First-principles data

At the r2SCAN on r2SCAN+rVV10 geometries level, 2H-MoTe2 (P63/mmc) with Br on 1% of the Te sites (2.6×10²⁰ cm⁻³) (bulk layered crystal, periodic array of neutral dopants, at the undoped r2SCAN+rVV10 lattice, site symmetry m, no spin-orbit coupling) (remark: not checked against measurements; another form is close in energy, and other methods may prefer it) shows a shift of the valence band edge on doping (aligned at the host's cores) of -0.008 eV, a spectral weight kept by the valence band edge of 99 %, a share of the valence band edge on Br of 0.1 %, a spin splitting of the valence band edge (minority minus majority) of 0.014 eV, a shift of the conduction band edge on doping (aligned at the host's cores) of -0.001 eV and a spectral weight kept by the conduction band edge of 92 %. According to one-shot HSE06 on r2SCAN+rVV10 orbitals and geometries, a substrate-free film with 5 layers of cations cut parallel to (001) from a theta-phase Al₂O₃ crystal (C2/m) (orientation given in the axes of a 11.8 × 2.9 × 5.6 Å cell, both faces clean) (remark: not checked against measurements; the k-mesh can miss a band edge) has an electron affinity (from the bulk band edge, face with the higher vacuum level) of 4.40 eV. At the r2SCAN+rVV10 level, the band of the bend of OH bonded to two Hf (mixed with the Hf-O stretch of OH bonded to two Hf; the 6th highest in wavenumber of 6 such; one mode per cell) at the reacting site before the step O-H* + O-HfCl3* → (O)2HfCl2* + HCl (earlier: HfCl4 binds at O-H and loses Cl as HCl) on a-HfO₂ (6.7 OH/nm²) (1.2 nm² supercell) (remark: not checked against measurements; one small patch, and a learned potential made the glass) shows an infrared intensity (per cell, field normal to the surface) of 19 km/mol. At the hybrid DFT (HSE06) level, Ta on Hf's site next to Y on Hf's site in HfZrO4 (Pc) (polar orthorhombic phase, Hf and Zr in alternate (001) planes, charge +1, spin 1/2, about C1 symmetry, nucleus: Ta with 7 O at 1.93 to 2.20 Å, part of the defect, 4.32 Å from the atom with the most spin) (remark: transition-metal guests' couplings missed their lab check; a lower, rearranged state exists; the PAW potential made test molecules' isotropic parts too large; the isotropic part lacks core polarization; in a test radical the isotropic part was over 25% off the all-electron value) shows an isotropic ¹⁸¹Ta hyperfine coupling a of 0.40 MHz. According to r2SCAN+rVV10, a gain peak (mostly the O-H stretch of weakly hydrogen-bonded OH bonded to Hf and Si) in the infrared difference spectrum (after less before, reacting groups only, field normal to the surface, 20 cm-1 line width) of the step B-O-H* + Hf(NMe2)4 → B-O-Hf(NMe2)3* + HNMe2 (earlier: BCl3 binds at O-H and loses Cl as HCl, then H2O replaces the grafted group's Cl with OH, releasing HCl (twice)) on α-cristobalite SiO2(101) with 4.9 single silanols per nm² (1.6 nm² cell) (remark: not checked against measurements; the product may have lower forms) has an infrared intensity gained (per cell, as that of one line of the same height) of 27 km/mol. At the DFT (r2SCAN) level, MgZnO₂ (Pmc21) with Nb replacing 6.25% of the Zn atoms, i.e. 1.3×10²¹ Nb atoms per cm³ (ordered alloy, periodically repeated neutral dopants, lattice constants fixed at the undoped r2SCAN values, no SOC) (remark: not checked against measurements) shows a dopant scattering potential for electrons (rms matrix element times cell volume, between states 0.74 Å⁻¹ apart and 1.26 eV from the band edge) of 39 eV Å³. At the DFT (PBEsol) level, Si3N4 (P31c) (α-Si3N4-type structure, in shear on (0001) along [-12-10], other stresses relaxed) (remark: the indices depend on the axes' setting, which may be turned 180° about c from the usual one) shows a true shear stress (at 21% shear strain) of 23.7 GPa, a true shear stress (at 24.5% shear strain) of 26.9 GPa, a true shear stress (at 28% shear strain) of 29.6 GPa and a true shear stress (at 29.8% shear strain) of 30.2 GPa. At the r2SCAN+rVV10 level, the band of the bend of OH bonded to In and Zn (the higher in wavenumber of 2 such; one mode per cell) at the reacting site after the step O-H* + O-AlMe2* → (O)2AlMe* + CH4 (earlier: AlMe3 monomer binds at O-H and loses Me as CH4) on a-InGaZnO₄ (6.9 OH/nm²) (1.2 nm² supercell) (remark: not checked against measurements; one small patch, and a learned potential made the glass; noisy force constants; the product may have lower forms) shows an infrared intensity (per cell, field normal to the surface) of 1.7 km/mol.